First-principles data

[r2SCAN] Al2FeMn [Pmmm] (remark: metallic, and in good metals electrons carry most of the heat): B/G ratio = 1.45, longitudinal sound velocity v_L = 6.56 km s⁻¹, shear sound velocity = 3.93 km s⁻¹, mean sound velocity v_m = 4.35 km s⁻¹, Debye temperature (Θ_D) = 547 K, κ_L,min = 1.4 W/(m·K)
[r²SCAN+U] MnCrO3 [P-1]: nearest-neighbour bond length d(Mn–O) = 1.89 Å, nearest-neighbour bond length d(Cr–O) = 1.95 Å
[r2SCAN] GaAuMn2 [P4/mmm]: V_zz(Mn) = -1.40 ×10²¹ V/m², EFG asymmetry parameter η at the Mn site = 0.21, unsigned quadrupole coupling constant (QCC) of Mn = 11.2 MHz, Mn NQR frequency ν_NQR (highest line) = 3.32 MHz, V_zz(Ga) = -4.86 ×10²¹ V/m², EFG asymmetry parameter η at the Ga site = 0.00
[r2SCAN] TaW3 [R-3m]: ⟨ε_2^inter⟩ (800–2500 nm) = 34